[HSE06 on r²SCAN geometries] amorphous InGaZnO4 (a-InGaZnO4), Zn atom (bonded to 3 O; to 4 O without the defect; 2.32 Å from the defect) at an O vacancy (charge 0; the missing O was bonded to 1 In, 1 Ga and 2 Zn; nearest metals Zn at 1.5 Å, Ga at 2.0 Å, Zn at 2.3 Å, In at 2.9 Å and Ga at 3.3 Å) (remark: such values missed their lab check; a learned potential made the glass): ⁶⁷Zn quadrupole coupling C_Q (eQV_zz/h) = 50.7 MHz